Computed values

Within GGA-PBEsol, Cs3ClI2 (P-3m1, No. 164) is found to have a frequency of the lowest Γ-point optical mode (negative values denote imaginary frequencies) of 34.03 cm^-1, an average high-frequency dielectric constant of 2.792, a n_avg (long-wavelength limit, mean over directions) of 1.671 and a birefringence n∥ − n⊥ relative to the optic axis of 0.001. Within GGA-PBEsol, NbVN (P4/nmm) is found to have a frequency of the lowest Γ-point optical mode (negative values denote imaginary frequencies) of 145.0 cm^-1, a basal-plane ρe-ph at room temperature of 14.55 uOhm cm, a phonon resistivity ρph parallel to c at room temperature of 33.16 uOhm cm, a λ of 0.517 and an average distance an electron travels between collisions at room temperature of 5.803 nm. Y2C electride was studied in GGA-PBEsol, where its frequency of the lowest Γ-point optical mode (negative values denote imaginary frequencies) equals 135.2 cm^-1. ordered ZnSe0.25Te0.75 (Amm2, No. 38) was studied in Stillinger-Weber (force field), where its frequency of the lowest Γ-point optical mode (negative values denote imaginary frequencies) equals 65.70 cm^-1. Within PET-MAD-S 1.6 (machine-learned potential), Pd3YMg2 (P4/mmm, No. 123) is found to have a frequency of the lowest Γ-point optical mode (negative values denote imaginary frequencies) of 73.88 cm^-1. Within GGA-PBEsol, MgAl2TiO6 (R3) (-2.4% uniaxial strain along [0001]) is found to have a frequency of the lowest Γ-point optical mode (negative values denote imaginary frequencies) of 250.1 cm^-1. Within r²SCAN+D3(BJ), MgCsSbBr6 (P312, No. 149) (under 3 GPa) is found to have a frequency of the lowest Γ-point optical mode (negative values denote imaginary frequencies) of -35.28 cm^-1, an average high-frequency dielectric constant of 3.816, a n_avg (long-wavelength limit, mean over directions) of 1.953 and a birefringence n∥ − n⊥ relative to the optic axis of -0.097. Within GGA-PBEsol, InAgCl4 (I-4, No. 82) (in the unit cell of NaInCl4) is found to have a frequency of the lowest Γ-point optical mode (negative values denote imaginary frequencies) of 24.94 cm^-1. Within r²SCAN, Cs2CaI4 (I4/mmm) is found to have a frequency of the lowest Γ-point optical mode (negative values denote imaginary frequencies) of 21.11 cm^-1, an average high-frequency dielectric constant of 2.935, a n_avg (long-wavelength limit, mean over directions) of 1.713 and a birefringence n∥ − n⊥ relative to the optic axis of -0.009. Ba3Sr3As2PBr3 (Cm) (+3.6% biaxial strain in the (010) plane, other dimensions held) was studied in GGA-PBEsol, where its frequency of the lowest Γ-point optical mode (negative values denote imaginary frequencies) equals 40.86 cm^-1, its average high-frequency dielectric constant equals 5.742 and its n_avg (long-wavelength limit, mean over directions) equals 2.396. Within GGA-PBEsol, LiVCoAl (F-43m) (+1.2% biaxial strain in the (001) plane) is found to have a frequency of the lowest Γ-point optical mode (negative values denote imaginary frequencies) of 232.4 cm^-1. Within HSE, stannite CdCu2SiTe4 (I-42m, No. 121) (uniaxial strain ∥ [100]: -2%) is found to have a frequency of the lowest Γ-point optical mode (negative values denote imaginary frequencies) of 44.49 cm^-1.